DFT results

harmonic transition-state theory on rev-vdW-DF2 predicts that the reaction Ru(C6H6)(chd)* + O* → Ru(cyclo[CCHCHCHCHCH])(chd)* + OH* on Ru(10-15) precovered with 5.9 O per nm² (1.69 nm² cell, chd: 1,3-cyclohexadiene) (remark: this method missed its lab check on clean surfaces' barriers; the layer rearranges into a higher form than its reference, and a lower one may exist; an adsorbate's ring lies on the surface, and has nearly left its metal; the search may have missed a lower arrangement of the layer; may be too fast, as any rise to the separated fragments isn't counted) has a log10 of the forward rate constant in s⁻¹ (200 °C, per site at unit coverages) of 1.1, a log10 of the forward rate constant in s⁻¹ (300 °C, per site at unit coverages) of 3.2 and a log10 of the forward rate constant in s⁻¹ (400 °C, per site at unit coverages) of 4.7.

harmonic transition-state theory on r2SCAN+rVV10//rev-vdW-DF2 gives the surface reaction Rh(CH2CHCH2)(CO)2(ads) → Rh(CO)2(ads) + CH2CHCH2(ads) on CO-covered Rh(111) (7.9 CO per nm²) (1.01 nm² cell) (remark: the same calculation in rev-vdW-DF2 missed its lab check on clean surfaces' barriers; the barrier may be too high, as the path starts above the reactants' lowest state; the energy of spin polarization is rev-vdW-DF2's; the layer rearranges into a higher form than its reference, and a lower one may exist; a lower path may have been missed; the slab's lower magnetic state isn't used; may be too fast, as any rise to the separated fragments isn't counted) a log10 of the forward rate constant in s⁻¹ (200 °C) of -11.5, a log10 of the forward rate constant in s⁻¹ (300 °C) of -6.7, a log10 of the forward rate constant in s⁻¹ (400 °C) of -3.3 and a log10 of the reaction probability per collision from the gas (300 °C, if the layer doesn't block it) of -2.6.

harmonic transition-state theory on rev-vdW-DF2 gives the reaction Ir(C2H4)2(acac)* → Ir(C2H4)2* + acac* on Ir(211) precovered with 7.7 NH per nm² (1.82 nm² cell, acac: acetylacetonate) (remark: this method missed its lab check on clean surfaces' barriers; the barrier may be far too high, as the path may not begin at the reactant's lowest pose; DFT didn't follow the whole path; may be too fast, as any rise to the separated fragments isn't counted) a log10 of the forward rate constant in s⁻¹ (200 °C) of 0.4, a log10 of the forward rate constant in s⁻¹ (300 °C) of 2.3, a log10 of the forward rate constant in s⁻¹ (400 °C) of 3.6 and a log10 of the reaction probability per collision from the gas (300 °C, if the layer doesn't block it) of -4.0.